Ga₂AlAs₃ (space group Imm2), (100)-oriented surface, 6.0 Å thick film
functional: r2SCAN
calculated minimum direct energy gap: 1.054 eV